First-principles data

Formula & Space group & System & Method & Result & measured \\
\hline
Li$_{2}$MgI$_{4}$ & Cmmm & - & TM & atomic volume 29.3 Å^3/atom & - \\
Mn$_{5}$B$_{2}$ & C2/c & +1% [010] uniaxial strain & PBEsol & atomic volume 9.1 Å^3/atom & - \\
Sc$_{3}$CoGa$_{3}$Ge$_{2}$ & P$\bar{6}$2m & +1.5% strain along the [1$\bar{1}$00] axis, no transverse cell relaxation & MS-B86bl & mean density of states in a window of roughly ±0.2 eV centred on E$_{F}$ 0.303 states/eV per atom & - \\
ZnCdSe$_{2}$ & R3m & - & PBEsol & atomic volume 25.2 Å^3/atom & - \\
C26H26S2 & P-1 & at 2 GPa & LDA & calculated minimum vertical band gap 2.153 eV & - \\
Cs$_{2}$Ca$_{2}$AsSb & P4mm & - & r2SCAN & lowest zone-center optical phonon frequency (negative if imaginary) 38.58 cm^-1 & - \\
Ta$_{3}$MoC$_{4}$ & I4/mmm & - & r2SCAN & mean density of states in a window of roughly ±0.2 eV centred on E$_{F}$ 0.393 states/eV per atom; Hill shear modulus 215.5 GPa; modulus of elasticity (Hill average) 533.7 GPa; C$_{11}$ 734.4 GPa; C$_{12}$ 147.4 GPa; C$_{13}$ 141.0 GPa & - \\
Pd2Rh2Cu & Cmcm & - & SevenNet-0 (machine-learned potential) & Hill shear modulus 49.61 GPa; modulus of elasticity (Hill average) 136.9 GPa; Poisson's ratio (Voigt–Reuss–Hill average) 0.380; longitudinal sound velocity v$_{l}$ (polycrystalline) 4.785 km/s; transverse sound velocity v$_{t}$ of the polycrystalline aggregate 2.106 km/s; Debye temperature from elastic constants 291.5 K & - \\
B2 CoFe & Pm-3m & +3% biaxial strain in the (110) plane & r2SCAN & mean density of states in a window of roughly ±0.2 eV centred on E$_{F}$ 0.312 states/eV per atom; mean magnitude of the group velocity on the Fermi surface 6.909 10⁵ m/s; spin polarisation near the Fermi level -16.41 %; largest on-site spin moment 3.135 μ_B; local orbital moment on the most magnetic species 0.046 μ_B; energy difference ΔE with respect to the unstrained lattice 24.67 meV/atom & unstrained CoFe (ordered CsCl type, Pm-3m): ordered moment 3.05 μB (for Fe, approximate) \\
RuCu$_{5}$Al$_{4}$ & P3m1 & - & HSE06 & atomic volume 13.7 Å^3/atom & - \\
TiPtS2Te2 & P2/m & - & vdW-DF-cx & ΔE$_{f}$ -0.76 eV atom⁻¹ & - \\
Zn$_{4}$SbP$_{3}$Br$_{4}$ & Cm & - & PET-OMAD-S+D3(BJ) (machine-learned potential) & Hill shear modulus 18.27 GPa; modulus of elasticity (Hill average) 46.11 GPa; Poisson's ratio (Voigt–Reuss–Hill average) 0.262 & - \\